Calculated properties

According to DFT-PBE, a (110)-oriented Ta2NbC2Si surface [I4mm] (8.7 Å thick film) has a mean distance to the nearest neighbour of 2.195 Å, a distance between the film's outermost nuclei of 7.130 Å and a shortest distance between two atoms of 2.063 Å.